Computed values

W2Si3O12 in No. 150
functional: DFT-r2SCAN
ρ_calc: 4.27 g/cm3
formation energy with respect to competing phases: 36 meV/atom
cohesive energy of the solid: 6.42 eV atom⁻¹

PbNb6S8 in No. 147
functional: DFT-PBEsol
modulus of elasticity in shear: 67 GPa
tensile modulus: 169 GPa

Re6RuOs in No. 25
functional: DFT-r2SCAN
absorption length at 30.4 nm (TDDFT): 33.0 nm
absorption length at 58.4 nm (TDDFT): 3.9 nm
R(30.4 nm) from TDDFT: 0.39 %
R(58.4 nm) from TDDFT: 47.7 %

ordered Na0.5Li0.5Br0.5Cl0.5 in No. 160, temperature: 300
functional: Boltzmann equation in the hybrid HSE06
mean frequency-normalised phonon linewidth at 300 K from HSE06 Boltzmann transport: 43.00 %

CuHg2GaTe4 in No. 31, temperature: 300
functional: Boltzmann equation in r2SCAN+rVV10
direction-averaged lattice contribution to the thermal conductivity at 300 K from Boltzmann transport theory at the r2SCAN level: 1.04 W m-1 K-1
lattice thermal conductivity along the least conductive direction at 300 K (BTE, r2SCAN): 0.81 W m-1 K-1
max-to-min anisotropy ratio of the phonon thermal conductivity at 300 K from r²SCAN BTE calculations: 1.59
average frequency-normalised phonon broadening at 300 K from r2SCAN including dispersion interactions: 4.4 %
Wigner coherence term as a fraction of the total lattice thermal conductivity at 300 K (r2SCAN, Boltzmann transport): 8.47 %

InAl2BiSb2 in No. 156
functional: r2SCAN+rVV10
ρ_calc: 5.40 g/cm3
formation energy with respect to competing phases: 43 meV/atom
cohesive energy of the solid: 3.17 eV atom⁻¹

zavaritskite (BiOF)
functional: r2SCAN, of the electrons alone, at long wavelengths
optical birefringence: 0.198
refractive index n: 2.142
experimental value: refractive index = 2.213 (zavaritskite, at 589 nm)

NaAg3Ti2Se6 in No. 157
functional: r2SCAN+rVV10
average volume per atom: 22 Å^3/atom

Fe3Pd2 in P4/mmm
functional: DFT-r2SCAN
ρ_calc: 9.50 g/cm3
formation energy with respect to competing phases: 2 meV/atom
cohesive energy of the solid: 4.54 eV atom⁻¹
density of states at the Fermi level: 0.62 per eV per atom

K6NaGeVO8 in No. 4
functional: DFT-r2SCAN
Debye velocity v_D: 2.49 km s⁻¹
highest acoustic velocity v_max over all propagation directions: 4.79 km s⁻¹
speed of the slowest acoustic mode in its slowest direction: 1.86 km s⁻¹
Z_ac (polycrystalline): 11.2 MRayl
κ_min (Cahill, 300 K): 0.65 W m-1 K-1

BaPd2P2 in No. 139, spin-orbit: if heavy
functional: anisotropic Eliashberg theory in r2SCAN
superconducting transition temperature from anisotropic Eliashberg theory in r2SCAN, including any correction for spin-orbit coupling: 6.7 K

Na2Ca(O2)2 in No. 71
functional: DFT-HSE06
theoretical direct band gap: 3.95 eV